With r2SCAN, we obtain for the (110) surface plane of strontium yttrium telluride (Sr4YTe5) [I4/m] (d_slab = 21.7 Å) a surface formation energy of 0.52 J/m^2. Calculations on the (311) surface plane of bcc gold (d_slab = 3.4 Å) with r2SCAN yield a surface formation energy of 1.10 J/m^2. Experiment gives Au (fcc, Fm-3m) a mean surface energy of 1.4 J/m².